Calculated properties

formula & space group & functional & product of resistivity and electron mean free path in the ab plane [10⁻¹⁶ Ω m²] & product of resistivity and electron mean free path along the c direction [10⁻¹⁶ Ω m²] \\
\hline
HfPt2Ni & P4/mmm & PBEsol & 65.77 & 56.38 \\